{"formula": "Ba4O(O2)3", "sg": "I4/mmm", "xc": "DFT (r2SCAN)", "V/N [Å³ per atom]": 17.7}
{"formula": "Cd3Sb2O6", "sg": "P-1", "xc": "DFT (r2SCAN)", "V/N [Å³ per atom]": 16.1}
{"formula": "Cu9O8(O2)", "sg": "P-1", "xc": "r2SCAN+U+rVV10", "V/N [Å³ per atom]": 9.9}
{"formula": "Zr2BN", "sg": "P63/mmc", "xc": "DFT (r2SCAN)", "V/N [Å³ per atom]": 13.0}
{"formula": "Nb4Mo10P7S14", "sg": "P321", "xc": "DFT (r2SCAN)", "V/N [Å³ per atom]": 18.2}
{"formula": "GaAl2CrVSiO12", "sg": "P-1", "xc": "DFT (r2SCAN)", "V/N [Å³ per atom]": 11.5}
{"formula": "K3Ta(O2)4", "sg": "I-42m", "xc": "PBE0", "V/N [Å³ per atom]": 15.6}
{"formula": "Sn2GeWSe5", "sg": "Pc", "xc": "HSE06+D3", "V/N [Å³ per atom]": 23.3}